DFT results

[RPBE//rev-vdW-DF2] CH3C adsorbed on Si-terminated IrSi(011) (axes b < a < c) (remark: the same calculation in rev-vdW-DF2 missed its lab check): E_form using CH₄ gas and H₂ gas as references = 2.69 eV